Calculated properties

With DFT-PBEsol, we obtain for AlBAs2 [P-4m2] (+0.5% biaxial strain in the (001) plane) a lowest optical phonon frequency at Γ (imaginary shown as negative) of 116.8 1/cm, an average lattice thermal conductivity at 300 K of 73.55 W m-1 K-1, a lattice contribution to the thermal conductivity normal to the c axis at 300 K of 78.32 W m-1 K-1, a c-axis phonon thermal conductivity κ$_{ph}$ at T = 300 K of 64.02 W m-1 K-1 and an isotropic average of the lattice thermal conductivity tensor at 300 K in the absence of isotopic disorder of 74.62 W m-1 K-1. With MACE-MPA-0 (machine-learned potential), we obtain for ZrGe$_2$O$_6$ [P$\bar{3}$1m] (+4.5% [11$\bar{2}$0]/[0001] shear strain) an energy relative to the unstrained structure of 8.628 meV/atom and a shear stress of 5.677 GPa. Calculations on CsRb2Ir3Se6 [Cm] with r2SCAN-L (remark: doubtful) yield a m$_e$* of 0.39 m_e. With hybrid DFT (HSE06), we obtain for AgInCl4 [I-4] (remark: doubtful: it relaxed to a cell whose proportions differ from the given one's by over 8%) a calculated direct band gap of 4.318 eV, a hole effective mass m$_h$* harmonically averaged over directions of 3.312 m_e, a Voigt–Reuss–Hill shear modulus of 1.32 GPa, an isotropic Young's modulus in the Voigt–Reuss–Hill (VRH) scheme of 3.34 GPa, a C$_{11}$ of 3.35 GPa and a C$_{12}$ of 0.88 GPa. With DFT (r2SCAN), we obtain for B1 MgS an average lattice thermal conductivity at 300 K of 17.64 W m-1 K-1 and an isotropic average of the lattice thermal conductivity tensor at 300 K in the absence of isotopic disorder of 18.65 W m-1 K-1. With DFT-PBEsol, we obtain for B$_4$P$_3$Sb [P3m1] a ΔE$_f$ of -0.1 eV atom⁻¹. With DFT-PBEsol, we obtain for FrRb$_2$Ag$_3$Bi$_2$ [R$\bar{3}$m] a Debye temperature derived from elastic moduli of 120.5 K. With hybrid DFT (HSE06), we obtain for Ba2TiTaO6 [Fm-3m] a lowest optical phonon frequency at Γ (imaginary shown as negative) of 126.0 1/cm.